DFT results

amorphous Si3N4 with 4.3 NH2 and 4.3 NH per nm², HfCl4 adsorbed on a full inhibitor layer of octylphosphonic acid (bound by OctPO3H2 + NH2* → PC8H18O3* + NH3; 4.3 per nm²), 1.16 nm² cell | HSE06-D3(BJ)//r²SCAN+rVV10 (remark: not checked against measurements; one patch of a glass that a learned potential made; the slab has a lower form) | molecular E_ads, negative for exothermic adsorption -0.49 eV